| Compound | Symmetry | Case | Method | Remark | Result |
|---|---|---|---|---|---|
| Ta2IrC | No. 166 | - | DFT (r2SCAN) | - | density 16.95 g/cm³; energy above competing phases 132 meV/atom; cohesive energy 8.25 eV/atom; states at Fermi level 0.49 per eV per atom |
| Sc3GaO | No. 221 | - | DFT (r2SCAN) | - | density 4.49 g/cm³; energy above competing phases -27 meV/atom; cohesive energy 5.19 eV/atom; states at Fermi level 0.58 per eV per atom |
| SrNi2Ge(11-24) surface | No. 194 | no spin | DFT (PBEsol) | - | work function 3.42 eV |
| Rb2WSeO6 | No. 198 | temperature: 300 | Boltzmann equation in PET-MAD, on a structure that the potential relaxed and DFT didn't | - | mean width of the phonons, as a share of their frequency, at 300 K by the Boltzmann equation in a learned potential 20.74 % |
| LaSnF | P4/nmm | - | DFT (r2SCAN) | - | formation energy -2.19 eV per atom |
| NaBa2La2AsS4 | C2/m | carriers: holes | HSE06 with spin-orbit coupling where it matters, averaged at 300 K, over all directions | - | mean hole mass in HSE06 1.25 mₑ |
| (BF3)(PF3) | No. 19 | (101) slab | r2SCAN+rVV10 | perhaps lowered by a distortion | surface energy 0.09 J/m² |
| Hf3(BO3)4 | I-43d | - | DFT (r2SCAN) | - | formation energy -2.94 eV per atom |